Calculated properties

RuPd5GeSi2 (space group Amm2) by PBEsol → density of states N(E) averaged over approximately E$_{F}$ ± 0.4 eV 0.479 states/eV per atom
orthorhombic TlInCuCl$_{2}$Br$_{2}$ (space group Cmcm) by PBEsol → density of states N(E) averaged over approximately E$_{F}$ ± 0.4 eV 0.427 states/eV per atom
hexagonal Mg$_{7}$Sb (space group P$\bar{6}$m2), neutral Mg vacancy defect (site 3 of 3), 48-atom cell by vdW-DF-cx (remark: doubtful) → density of states N(E) averaged over approximately E$_{F}$ ± 0.4 eV 0.429 states/eV per atom
monoclinic Y$_{2}$RhSi$_{2}$ (space group C2/m), Rh-site Pt, 1 in 6 by HSE06 → density of states N(E) averaged over approximately E$_{F}$ ± 0.4 eV 0.422 states/eV per atom